DFT results

Task: estimate the DFT-r2SCAN result for Sc3RhAl3Sn2 (P-62m).
Answer: permittivity at 633 nm (ε1) 4.4 and permittivity at 633 nm (ε2) 19

Q: What does DFT-r2SCAN give for Y₂Cu₂Ga (C2/c, monoclinic)?
A: The permittivity at 633 nm (ε1) is -9.5 and the permittivity at 633 nm (ε2) is 16.